CaMg5ZnCu (C2/c) by MACE-MPA-0 (machine-learned potential) -> ΔE_f -0.09 eV/atom
Al₃Cu₂Ru (P3̄m1, #164) by LAK -> ΔE_f -0.43 eV/atom
Ca₂O₃Zn (P3̄m1, #164) by vdW-DF-C09 -> volume per atom 12.2 Å^3/atom
Na₂O₆RuSc (P4/mmm, #123), P4/mmm chemical order, 33% hetero-pairs by DFT (PBEsol) (remark: doubtful) -> ΔE relative to the Fm3̄m configuration 150.8 meV atom⁻¹
Hg₄Se₂Te₃Zn (R3m, #160), +1.5% shear, axes [0001] and [11̄00] by BEEF-vdW -> energy difference ΔE with respect to the unstrained lattice 0.300 meV atom⁻¹, shear stress τ 0.162 GPa
K2CdGeTe4 (I-42m) by DFT (PBEsol) -> ΔE_f -0.57 eV/atom
Mg₄O₇Zn₃ (R3̄m, #166), biaxially strained by -3% in the (0001) plane by MACE-MPA-0+D3(BJ) (machine-learned potential) -> volume per atom 9.2 Å^3/atom
O₆ScY₃ (R3, #146), -1.6% uniaxial strain parallel to [0001] by DFT (PBEsol) (remark: doubtful) -> hole eff. mass (directional harmonic avg.) 2.813 mₑ
AsCuLiRb (P2₁/m, #11), +3% biaxial (001) strain at constant perpendicular cell length by HSE06 hybrid DFT -> theoretical E_g (direct) 1.719 eV, energy difference ΔE with respect to the unstrained lattice 8.867 meV atom⁻¹, mean in-plane normal stress in the tension-positive convention 1.696 GPa
Ag₂ClI (P3m1, #156) by DFT-LDA -> hole eff. mass (directional harmonic avg.) 0.472 mₑ
Mg2CdZnO4 (P3m1), -1.2% biaxial strain in the (0001) plane by GW (G0W0 from r2SCAN) -> theoretical E_g (direct) 2.282 eV
Cd₄O₅Zn (R3m, #160), at a pressure of 8 GPa by PBEsol+D3 -> volume per atom 14.0 Å^3/atom
AsITe (P2₁/m, #11), biaxially strained by +2.4% in the (100) plane by r2SCAN+D3(BJ) -> hole eff. mass (directional harmonic avg.) 0.619 mₑ, energy difference ΔE with respect to the unstrained lattice 5.902 meV atom⁻¹, mean in-plane normal stress in the tension-positive convention 1.162 GPa
AgCd2AlSe4 (Cm), -3% uniaxial strain along [100] by PET-OMat-S (machine-learned potential) -> volume per atom 27.4 Å^3/atom
Ge₂Hf₂Zr (P4/mbm, #127) by BEEF-vdW -> volume per atom 19.2 Å^3/atom
B₂InP₃ (P6₃/m, #176) by rVV10 -> ΔE_f 0.16 eV/atom
MgPb₄SSe₄ (I4/m, #87) by BEEF-vdW -> volume per atom 28.5 Å^3/atom
FePPd (P4/nmm, #129) by rVV10 -> lowest optical phonon frequency at Γ (imaginary shown as negative) 57.87 cm-1
Li₂O₂Sr (I4₁/amd, #141) by HSE06 hybrid DFT -> theoretical E_g (direct) 4.774 eV
delta-tungsten carbide, +1.5% uniaxial strain parallel to [112̄0] by DFT-LDA -> D(E) averaged from about 0.2 eV below to about 0.2 eV above E_F 0.130 states/eV per atom
Ru₄TiW₃ (I4/mmm, #139), using the Nb₃Ru₄Ti cell parameters by PET-OMat-S (machine-learned potential) -> K_0 212 GPa
CH₇B₃O (P1̄, #2) by HSE06+D3(BJ) -> theoretical E_g (direct) 5.765 eV
B₄PtV₃ (Pmmm, #47), biaxially strained by +1.5% in the (001) plane by r2SCAN meta-GGA -> maximum first-shell Pt–neighbour separation r_max 2.247 Å, lattice strain Δd/d_0 of the (001) planes -1.235 %
NiPt (Pmma) by PBEsol+DMFT -> maximum long-time d-shell magnetic moment in the paramagnetic phase 0.376 μB, instantaneous d-shell moment (maximum over sites) 1.070 μB, quasiparticle mass enhancement 1.696
NaCl3 (R-3m), -0.5% uniaxial strain along [1-100] by DFT (PBEsol) -> energy difference ΔE with respect to the unstrained lattice -0.056 meV atom⁻¹, σ_uniaxial (tensile > 0) -0.015 GPa
Se₆TaTiZr (P3m1, #156) by rVV10 -> K_0 38 GPa
CdF₆Rh (R3̄, #148) by HSE06 hybrid DFT -> theoretical band gap 2.19 eV
O₈P₂Zn₃ (P1̄, #2), -0.75% uniaxial strain parallel to [010] by N12 -> average electron effective mass 0.46 mₑ
O₄PdPtRb₂ (Amm2, #38) by SevenNet-0 (machine-learned potential) -> K_0 29 GPa
C₁₂H₁₂Cl₄AuN₂ (P1̄, #2) by vdW-DF3-opt2 -> D(E) averaged from about 0.4 eV below to about 0.4 eV above E_F 0.131 states/eV per atom
Al₄BaCaSe₄Te₄ (C222, #21), -0.75% uniaxial strain parallel to [010] by DFT (PBEsol) -> hole eff. mass (directional harmonic avg.) 0.609 mₑ, energy difference ΔE with respect to the unstrained lattice 0.209 meV atom⁻¹, σ_uniaxial (tensile > 0) -0.291 GPa
S₂Se₄Ta₂W (P3m1, #156) by TPSS (remark: doubtful: it includes the strain energy of another functional's geometry) -> ΔE_f -0.76 eV/atom